First-principles data

Q: What does r²SCAN+rVV10 give for one In atom on free-standing graphene with a six-atom hole (one ring) whose 6 rim atoms are replaced by N (where it lands)?
A: The Bader charge of In is 0.82 e, the Hirshfeld moment of In is 0.00 μB, the net spin moment is 0 μB and the shortest In-N distance is 2.87 Å.

Task: estimate the HSE06 + Boltzmann transport with a constant mean free path result for tetragonal KNb4O5F (No. 123) (cell and coordinates from the r²SCAN meta-GGA) (remark: the same calculation in r2SCAN missed its lab check; a component's sign depends on the scattering that is assumed; so anisotropic that a polycrystal's value can lie far from the mean).
Answer: ordinary weak-field Hall coefficient at 295 K (negative if electron-like) (field along a) -4.04 ×10⁻¹⁰ m³/C, ordinary weak-field Hall coefficient at 295 K (negative if electron-like) (field along c) 0.322 ×10⁻¹⁰ m³/C and ordinary weak-field Hall coefficient at 295 K (negative if electron-like) (averaged over directions) -2.58 ×10⁻¹⁰ m³/C

Q: What does RPA@PBEsol//r²SCAN+rVV10 give for α-cristobalite SiO2(101) with 4.9 F per nm² and adsorbed HfCl4 (molecularly adsorbed at 0.61 per nm²) (remark: not checked against measurements)?
A: The adsorption energy (negative if bound) is -0.30 eV.

Task: estimate the HSE06 (relaxed in HSE06) result for oxygen interstitial defect in a-In-Zn-O, In/Zn = 1/1 (at a site where it rests at charge 0 as a peroxide ion, with O bonded to Zn at 1.99 Å, Zn at 2.16 Å, In at 2.21 Å, and O bonded to Zn at 2.12 Å, Zn at 2.19 Å, In at 2.30 Å) (remark: a learned potential made the glass; not checked against measurements, and a related check on crystals missed; one site in one model).
Answer: transition level below conduction band (0/-1) 0.29 eV and transition level above valence band (0/-1) 1.83 eV

Task: estimate the harmonic transition-state theory on r²SCAN+rVV10//rev-vdW-DF2 result for the reaction SiH2F* → SiH2* + F* on Si-terminated MnP-type RhSi(011) (axes b < a < c) (remark: the same calculation in rev-vdW-DF2 missed its lab check on barriers).
Answer: log10 of the forward rate constant in s⁻¹ (200 °C) 10.1, log10 of the forward rate constant in s⁻¹ (300 °C) 10.6, log10 of the forward rate constant in s⁻¹ (400 °C) 10.9 and log10 of the backward rate constant in s⁻¹ (300 °C, per site at unit coverages) 8.4

Q: What does r²SCAN+rVV10 give for a surface Si atom (bonded to H and 3 Si; 0.3 Å below the adsorbate-free surface's top heavy atom) beside reacted H2S (split into SH (on Si) and H (on Si)) on pristine p(2×2)-reconstructed Si(100) with buckled dimers (adsorbed at a surface density of 0.85 × 10¹⁴ per cm²) (remark: other products may be lower)?
A: The bond length Si-H is 1.49 Å, the shortest bond length Si-Si is 2.35 Å and the longest bond length Si-Si is 2.38 Å.

Q: What does ωB97M-V//ωB97X-D3(BJ) give for the electron-impact fragmentation of MoBr4 gas into the cation MoBr3⁺ and the atomic anion Br⁻ (remark: not checked against measurements)?
A: The thermochemical threshold energy at 0 K is 8.25 eV.

Task: estimate the r²SCAN+rVV10//rev-vdW-DF2 result for the reaction MoH2(Cp)* → MoH(Cp)* + H* on Mo(111) (remark: the same calculation in rev-vdW-DF2 missed its lab check).
Answer: activation barrier from the adsorbed reactant 0.14 eV

Task: estimate the DD-PBE0 result for N on O's site in amorphous InGaZnO4 (at an O site originally bonded to Ga at 1.83 Å, Ga at 1.85 Å, Zn at 1.96 Å) (remark: a learned potential made the glass; not checked against measurements, and a related check on crystals missed; a single hole may be bound too weakly; one site in one model).
Answer: effective correlation energy U 0.85 eV

Q: What does RPBE//rev-vdW-DF2 give for adsorbed CHC on Al/Sc-terminated Al3Sc(111) (remark: the same calculation in rev-vdW-DF2 missed its lab check)?
A: The formation energy (against CH4(g) and H2(g)) is 3.71 eV.

Task: estimate the scalar-relativistic CCSD(T) result for a pair of neutral Ne and Mn atoms in vacuum (lowest-lying state found, measured from the free-atom dissociation limit) (remark: not checked against measurements).
Answer: interaction energy (1.5 Å apart) 5.525 eV, interaction energy (1.6 Å apart) 3.723 eV, interaction energy (1.8 Å apart) 1.862 eV, interaction energy (2 Å apart) 1.050 eV, interaction energy (2.2 Å apart) 0.638 eV and interaction energy (2.4 Å apart) 0.397 eV

Q: What does r²SCAN on r²SCAN+rVV10 geometries give for a free-standing (001) film of 6 cation layers cut from polar orthorhombic (Pca21) Hf0.5Zr0.5O2 (polar axis c, Hf and Zr in alternate planes, with 1 × (O replaced by NH) on each face per 26 Å² cell, faces named by its polarization as cut) (remark: not checked against measurements; the film left that phase as it relaxed, and what it became depends on the search; sensitive to the arrangement of H)?
A: The vacuum level at the polarization's positive face minus that at its negative face is 0.32 eV.

Q: What does r²SCAN+rVV10 give for wurtzite-structure Al0.67Sc0.33N with 4.17% of its cation sites occupied by La (cell and ions relaxed to zero stress, single Al30Sc16La2N48 SQS cell)?
A: The mean Bader charge of Al is 2.49 e, the mean Bader charge of Sc is 1.88 e, the mean Bader charge of La is 1.79 e and the mean Bader charge of N is -2.26 e.

Task: estimate the ωB97M-V/SMD//B3LYP-D4 result for the second transition state in the aqueous cleavage of the Ge-O bond of GeCl3-OGeH3 (a cluster model of GeO2) by water (3 further explicit waters, in pure water, associative path; at this point: H transfer).
Answer: Ge-O Wiberg bond order (bond to the leaving group) 0.75, intrinsic atomic orbital charge on the central Ge 1.27 e and intrinsic atomic orbital charge on the leaving O -0.91 e

Q: What does ωB97M-V/SMD//B3LYP-D4 with no outer waters give for the substitution step from [Sb(OH)3] + C2H2O4 to [Sb(C2O4)(OH)(H2O)] + H2O in water (ligand, in any protonation state: oxalate) (remark: not checked against measurements, and ωB97M-V/SMD's mean absolute error on binding constants is 8.1 log units)?
A: The log10 of the equilibrium constant at 25 °C is 5.3 and the standard Gibbs energy of reaction at 25 °C is -30.0 kJ/mol.

Task: estimate the HSE06 on r²SCAN geometries result for the γ-line for a rigid shift of 1/3[-12-10] on the (10-10) plane of hexagonal indium monoarsenide (InAs) (No. 186) (glide plane in the 2.49 Å interlayer gap) (remark: not checked against measurements; the cell has little or no gap).
Answer: unstable stacking fault energy (relaxed only along the normal) 899 mJ/m²